Relaxed structures from a DFT study of B on O's site in HfZrO4 (P21)

They can include metastable forms and reference structures, such as a clean host or a free molecule. Learned potentials proposed many of the starting structures, and made any amorphous part.

A periodic cell (BHf16O63Zr16, charge -3), relaxed in r2SCAN with forces of up to 0.23 eV/Å left:
96
Lattice="-0.0046 0 10.5321 10.0993 0 5.2652 -0.0023 10.1551 5.266" pbc="T T T"
B 1.735 0.236 2.32
Zr 1.225 2.442 2.462
O 2.936 3.189 3.343
O 5.288 1.316 3.924
O 0.2 6.387 3.853
O 0.123 1.396 4.013
O 0.171 3.882 4.098
O 7.897 0.749 4.53
O 2.886 5.759 4.565
O 3.024 0.71 4.787
Hf 3.91 2.552 5.124
Hf 1.21 0.052 5.347
Hf 6.234 0.028 5.438
Hf 1.176 5.124 5.454
O 2.096 8.17 5.793
O 2.192 3.269 5.958
O 7.23 3.287 5.956
O 9.797 1.359 6.394
O 4.888 1.3 6.528
O 4.857 6.35 6.462
O 4.883 3.821 6.695
O 2.114 0.682 7.221
O 7.239 0.701 7.172
O 2.158 5.754 7.205
O 7.218 5.807 7.19
Zr 1.176 2.559 7.728
Zr 6.19 7.654 7.726
Zr 1.24 7.823 7.689
Zr 6.26 2.521 7.755
Zr 9.089 0.056 8.018
Zr 3.853 0.022 8.059
Zr 3.848 5.096 8.084
Zr 8.949 5.092 8.059
Zr 3.79 10.13 8.093
O 2.906 3.209 8.597
O 7.951 3.269 8.602
O 3.065 8.076 8.557
O 7.928 8.327 8.569
O 0.156 1.327 9.112
O 5.218 1.27 9.142
O 5.273 6.329 9.141
O 0.222 6.415 9.142
O 0.213 3.865 9.302
O 0.145 8.909 9.343
O 5.278 8.884 9.34
O 5.24 3.797 9.358
O 7.876 0.774 9.815
O 7.913 5.786 9.841
O 2.842 0.71 9.851
O 2.902 5.736 9.888
Hf 8.907 7.626 10.316
Hf 3.855 2.524 10.387
Hf 8.92 2.59 10.385
Hf 3.909 7.602 10.371
Hf 6.222 0.025 10.688
Hf 1.163 5.108 10.713
Hf 6.227 5.072 10.709
O 2.19 3.291 11.226
O 7.209 3.28 11.235
O 2.187 8.344 11.16
O 7.178 8.303 11.18
O 4.85 1.282 11.741
O 4.859 6.343 11.747
O 9.904 6.379 11.737
O 9.892 1.31 11.758
O 9.722 8.864 11.768
O 9.911 3.845 11.942
O 4.851 8.906 11.928
O 4.853 3.81 11.954
O 7.195 0.712 12.445
O 2.149 5.806 12.465
O 7.213 5.792 12.461
Zr 6.216 2.543 13.024
Zr 1.168 7.68 12.966
Zr 6.254 7.654 12.985
Zr 8.931 0.043 13.311
Zr 3.855 5.08 13.333
Zr 8.963 5.167 13.322
O 7.935 3.29 13.842
O 2.921 8.3 13.817
O 7.954 8.315 13.85
O 5.238 6.366 14.391
O 0.174 8.907 14.5
O 5.253 3.849 14.606
O 5.25 8.905 14.57
O 7.917 5.819 15.105
Hf 8.918 2.605 15.593
Hf 3.884 7.612 15.601
Hf 8.917 7.651 15.617
Hf 6.232 5.091 15.984
Hf 1.135 10.132 16.001
O 7.225 8.366 16.481
O 9.903 6.401 17.007
O 4.824 8.875 17.144
O 9.912 8.934 17.145
O 9.88 3.865 17.152
